DFT results

an isolated pair of neutral Sc and I atoms, lowest electronic state found, relative to the separate atoms
functional: scalar-relativistic CCSD(T)
remark: not checked against measurements
energy relative to the separated atoms at R = 0.25 Å: 11320.1 eV
energy relative to the separated atoms at R = 0.3 Å: 7313.6 eV
energy relative to the separated atoms at R = 0.35 Å: 4939.5 eV
energy relative to the separated atoms at R = 0.4 Å: 3474.8 eV
energy relative to the separated atoms at R = 0.5 Å: 1889.9 eV
energy relative to the separated atoms at R = 0.6 Å: 1063.1 eV